formula  case  functional  mean length of its N-Ta bonds to the surface (before the kick) [Å]  net atomic charge from Bader analysis of the N atom about to be kicked [e]  average net atomic charge (Bader) per Ta atom bonded to it before the recoil is applied [e]
bare cubic TaN(100)  recoil ejection of N from the surface, nitrogen at the very top of the slab, attached through 5 N–Ta bonds, recoiling perpendicularly outward, 0 K, 0.77 nm² cell  DFT-r2SCAN  2.25  -1.73  1.79